(101̄1)-oriented Ag₇Cu₂ surface in R3̄, 8.3 Å thick
functional: vdW-DF2
vacuum work function: 4.3 eV

(100)-oriented BaCuAlSi₂ surface in I4̄m2, 8.7 Å thick
functional: DFT-r2SCAN
vacuum work function: 3.3 eV